| Compound | Space group | Method | Result |
|---|---|---|---|
| Th₂RbCs₃Te₆ | C2/m | r²SCAN+rVV10 | calculated E_g^dir 1.50 eV; calculated band gap including spin-orbit coupling 1.32 eV |
| AuGa5Te8 | P-42m | r²SCAN+rVV10 | density of states effective mass for electrons 0.21 m_0; effective density of states at the conduction band edge at 300 K 2.5e+18 cm⁻³; ΔE to next CB 0.00 eV; hole effective mass m_h* 0.69 m_0; DOS effective mass m*_DOS (holes) 2.7 m_0; effective valence band density of states (300 K) 1.1e+20 cm⁻³ |
| Cu₄Y₂GeSi₃ | P-4m2 | r2SCAN | number of 4p electrons per germanium atom in filled states 3.1; mean energy of the filled germanium 4p states measured from the Fermi level -4.13 eV; number of 3p electrons per silicon atom in filled states 3.2; mean energy of the filled silicon 3p states measured from the Fermi level -3.48 eV |
| Os₃RuK₂O₁₂ | C2 | r2SCAN | net spin moment 0.0 μB per atom |
| C₁₃H₁₃BrO₄S | P-1 | r²SCAN+rVV10 | effective electron mass at 14° to the [10−1] direction 3.1 m_0; effective electron mass at 20° to the [101] direction 7.7 m_0; conduction-band effective mass 9° off the ac-plane normal 11 m_0 |
| C₁₆H₁₂O₁₀ | P-1 | HSE06 | calculated E_g^dir 3.68 eV; calculated band gap including spin-orbit coupling 3.66 eV |
| Rb3Ca2I2Cl5 | I4/mmm | r²SCAN+rVV10 | ΔH_f -2.4 eV/atom |
| DyCuPb | P63/mmc | r2SCAN | DOS at E_F with SOC 0.32 per eV per atom |
| La2NiRuO6 | R-3 | r²SCAN+U shifted to the HSE06 gap | long-wavelength refractive index 2.42; optical dielectric constant 5.86; RI at 589 nm 3.88; static electronic birefringence 0.004; double refraction for 589 nm light 0.559; E_onset (direct absorption, α = 1/μm) 2.07 eV |
| RuMn₂Nb₃ | P4/mmm | r2SCAN | compression modulus 239 GPa |
| NiSiO3 | C2/c | r²SCAN+U | density of states effective mass for electrons 19 m_0; effective density of states at the conduction band edge at 300 K 2e+21 cm⁻³; energy distance to the next-lowest conduction band with the same spin orientation 0.00 eV; hole effective mass m_h* 3.2 m_0; DOS effective mass m*_DOS (holes) 4.3 m_0; effective valence band density of states (300 K) 2.2e+20 cm⁻³ |
| CuAg₂CsS₂ | C2/m | r²SCAN+rVV10 | density of states effective mass for electrons 0.64 m_0; effective density of states at the conduction band edge at 300 K 1.3e+19 cm⁻³; ΔE to next CB 1.26 eV; hole effective mass m_h* 0.76 m_0; DOS effective mass m*_DOS (holes) 0.84 m_0; effective valence band density of states (300 K) 1.9e+19 cm⁻³ |
| HgKRbCl₄ | P2₁/m | r²SCAN+rVV10 | mean Bader atomic volume of rubidium 28.4 Å3; mean Bader atomic volume of potassium 21.3 Å3; mean Bader atomic volume of mercury 23.8 Å3; mean Bader atomic volume of chlorine 35.2 Å3 |
| Pu₂LiCsF₈ | P2/m | r2SCAN | electron effective mass m* 41.00 m_0 |
| UCuBr₆ | C2 | r²SCAN+U+rVV10 | magnitude of m_s(U) with SOC 1.10 Bohr magnetons |
| ScTlFr₂Br₆ | Fm-3m | r²SCAN+rVV10 | mean Bader atomic volume of francium 47.3 Å3; mean Bader atomic volume of thallium 29.0 Å3; mean Bader atomic volume of scandium 10.2 Å3; mean Bader atomic volume of bromine 40.8 Å3 |
| MoK₂F₅ | C2/c | r²SCAN+U | principal EFG component V_zz at the K site 1.80 ×10²¹ V/m²; electric field gradient asymmetry η at the potassium nucleus 0.27; unsigned quadrupole coupling constant (QCC) of K 2.63 MHz; position of the highest-frequency peak in the potassium NQR spectrum 1.33 MHz; principal EFG component V_zz at the Mo site 8.91 ×10²¹ V/m²; electric field gradient asymmetry η at the molybdenum nucleus 0.28 |
| C₁₇H₂₃NO₄ | P1 | r²SCAN+rVV10 | principal EFG component V_zz at the N site -14.1 ×10²¹ V/m²; electric field gradient asymmetry η at the nitrogen nucleus 0.71; unsigned quadrupole coupling constant (QCC) of N 6.95 MHz; position of the highest-frequency peak in the nitrogen NQR spectrum 6.44 MHz |
| GaRhTi | P6₃/mmc | r2SCAN | shear elastic modulus 58.9 GPa; elastic modulus 159 GPa; Poisson's ratio (μ) 0.35; density 8.40 g/cm^3; bulk modulus of elasticity 175 GPa; A^U 1.4 |
| Na2AgPbF8 | Cmmm | r2SCAN | mean Bader atomic volume of sodium 8.1 Å3; mean Bader atomic volume of silver 16.7 Å3; mean Bader atomic volume of lead 13.1 Å3; mean Bader atomic volume of fluorine 16.6 Å3 |
| AlPdF₆ | P-1 | r2SCAN | ΔH_f -2.6 eV/atom |
| VRu2Pd | P4/mmm | r2SCAN | ε_2 at 0.5 eV excluding the intraband (Drude) term 74; ε_2 at 0.75 eV excluding the intraband (Drude) term 74; ε_2 at 1 eV excluding the intraband (Drude) term 75; ε_2 at 1.25 eV excluding the intraband (Drude) term 62; ε_2 at 1.5 eV excluding the intraband (Drude) term 62; ε_2 at 2 eV excluding the intraband (Drude) term 52 |
| Al₃Mn₄Ti | P4/mmm | r2SCAN | ΔH_f -0.3 eV/atom |
| MoTe₃SeBr | P-1 | r²SCAN+rVV10 | ΔH_f -0.4 eV/atom |